[HSE06] Y2ZrN3 (P-3m1, trigonal): theoretical band gap = 0.00 eV
[LDA] Sb2Al3P5 (I-4m2), at 3 GPa: volume = 21.8 Å³ per atom
[r²SCAN+rVV10] Ag8SF6 (R-3, rhombohedral), +0.5% biaxial strain in the (10-10) plane: volume = 15.6 Å³ per atom
[PBEsol+DMFT] WNi2 (Cmcm): largest lasting moment of a d shell in the paramagnet = 0.036 μB, largest instantaneous moment of a d shell = 1.046 μB, mass enhancement of the quasiparticles = 1.193
[DSH] TiPtSi (F-43m, cubic), at 12 GPa: theoretical smallest direct gap = 2.675 eV
[revTPSS] RuPtGaAl (F-43m, cubic): density of states within about 0.2 eV of the Fermi level = 0.352 states/eV per atom, mean Fermi velocity = 4.360 10⁵ m/s
[PBEsol] Sc6CoPtCu4 (C2/m): longitudinal speed of sound in a polycrystal = 5.112 km/s, transverse speed of sound in a polycrystal = 2.648 km/s, elastic Debye temperature = 347.7 K
[HSE06] Ba2RhCu2 (R-3m, rhombohedral): formation energy = -0.12 eV per atom
[LDA] AgGa2Ge5 (Fmmm, orthorhombic): theoretical band gap = 0.00 eV
[vdW-DF] ZnAl3 (C2/m): theoretical band gap = 0.00 eV
[HSE06] ordered Cd0.75Hg0.25S0.75Se0.25 (Amm2, orthorhombic): volume = 26.4 Å³ per atom
[PBEsol] NaAsCO (R-3): bulk modulus = 29 GPa
[r²SCAN] NaMgVO4 (Cmcm, orthorhombic): mean lattice thermal conductivity at 300 K = 3.129 W/(m K), mean lattice thermal conductivity at 300 K with a single isotope of each element = 3.135 W/(m K)
[MACE-MPA-0 (machine-learned potential)] InBPSb (R3m, rhombohedral): bulk modulus = 34 GPa
[PBEsol] MnTe (Cmc21, orthorhombic): theoretical band gap = 1.16 eV; vs lab value: MnTe (NiAs type, P63/mmc): optical gap 1.3 eV (approximate value)
[r²SCAN+D3(BJ)] Cs2NaAlF6 (Fm-3m): mean electronic relative permittivity = 2.226, long-wavelength refractive index (mean over directions) = 1.492, birefringence (extraordinary less ordinary index) = 0.000
[PBEsol] MgPt2Zn2Ga2 (R-3m, rhombohedral): phonon-limited resistivity at 300 K = 8.6 μΩ cm
[PBEsol] Sn6STe5 (P-3m1), at 4 GPa: lowest optical phonon at the zone centre (negative if imaginary) = 38.77 cm⁻¹
[PBEsol] ordered In0.6Ga0.4P0.8Sb0.2 (Cm, monoclinic), +0.75% shear strain between [100] and [010]: energy relative to the unstrained cell = 0.119 meV/atom, shear stress = 0.205 GPa
[HISS] Ti2W (I4/mmm), -3% biaxial strain in the (001) plane: volume = 16.4 Å³ per atom
[HLE17] As4Se7 (P-1): density of states within about 0.4 eV of the Fermi level = 0.308 states/eV per atom
[MS1] MnC2N2S2 (P-1, triclinic): magnetic moment = 0.00 μB per atom
[r²SCAN] Ga5AlPAs5 (P3m1, trigonal) (remark: without LO-TO splitting): highest zone-center phonon = 382 cm⁻¹
[HSE06] Cu2CdGeSSe3 (Cm), at 2 GPa: theoretical smallest direct gap = 1.163 eV